Calculated properties

With r²SCAN+rVV10, we obtain for CdGaAlSe4 (I-4) an atomic volume of 25.5 Å^3/atom. With r²SCAN, we obtain for K2CrPu3O12 (C2/m) an effective electron mass at 5° to the a direction of 1.8 m₀, a m_e*[010] of 2.5 m₀ and an electron effective mass m_e* at 5° from the (001) normal of 9.9 m₀.